Calculated properties

zinc-blende gallium monoarsenide (space group F-43m), complex of a Sn substitutional on Ga and a Cu substitutional on Ga, in its lowest form at each charge by DFT-r2SCAN => P_min (q = 0), lowest principal value of the elastic dipole tensor P_ij (P > 0 for expansion) -1.2 eV, middle principal value of the elastic dipole tensor P_ij at q = 0 (positive = expands the crystal) 4.4 eV, P_1 in the 0 charge state (elastic dipole principal values ordered P_1 ≥ P_2 ≥ P_3, positive for dilatation of the crystal) 4.9 eV
B3 aluminium arsenide, complex of an As monovacancy and a Be substitutional on Al, in its lowest form at each charge by DD-r2SCAN (remark: not checked against measurements) => lowest principal value of the force dipole tensor at defect charge q = -1, Fermi level at the top of the valence band (positive when it dilates the crystal) -20.4 eV, middle principal elastic dipole moment at charge -1, Fermi level at VBM (sign convention: positive expands the crystal) -9.8 eV, maximum principal elastic dipole, charge -1, E_F − E_VBM = 0 (positive for expansion) -5.8 eV